Computed values

r²SCAN run on In₂SbAl₂P₅ [I-4m2], with the lattice vectors of In₂GaAl₂P₅ finished: calculated VBM–CBM gap = 0.00 eV
rev-vdW-DF2 run on CSe₂ (carbon diselenide) [Pa-3], at a pressure of 6 GPa finished: calculated VBM–CBM gap = 1.57 eV
r²SCAN run on Mn₆C₂O [P4₂/mnm] finished: D(E) averaged from about 0.4 eV below to about 0.4 eV above E_F = 0.462 states/eV per atom, spin polarisation of the electronic states near the Fermi level = -7.75 %, largest on-site spin moment = 2.979 μ_B
GGA-PBEsol run on HgNaTe [C2/m] finished: frequency of the lowest Γ-point optical mode (negative values denote imaginary frequencies) = 29.74 cm^-1
OFR2 run on In₃CdCo₄ [P4/mmm], with the lattice vectors of Co₄ZnIn₃ finished: calculated VBM–CBM gap = 0.00 eV
r²SCAN run on Sr3NiO4 [R-3c], on the lattice of Ba3NiO4 finished: largest on-site spin moment = 1.423 μ_B
LDA run on Sn₄AuAg₂ [R-3m], at a pressure of 2.5 GPa finished: calculated VBM–CBM gap = 0.00 eV
GGA-PBEsol run on Ca₃GeSe₄ [P4/mmm] finished: B_0 = 55 GPa
r2SCAN+rVV10 run on Ni₂CoMn [Pmmm], +1.5% biaxial strain parallel to (001), zero out-of-plane strain finished: D(E) averaged from about 0.4 eV below to about 0.4 eV above E_F = 0.871 states/eV per atom, largest on-site spin moment = 3.569 μ_B
GFN1-xTB (tight binding) run on B₅AlP₅As [P3m1] finished: mean atomic volume = 13.6 Å^3/atom
DSH run on C8H8OS2 [P-1] finished: calculated minimum direct band gap = 4.171 eV
PBEsol+D3(BJ) run on wurtzite zinc oxide [P6₃mc], +2.4% biaxial strain parallel to (10-10), zero out-of-plane strain finished: calculated minimum direct band gap = 0.560 eV; vs measured: unstrained ZnO (P63mc): band gap = 3.2 eV (300 K)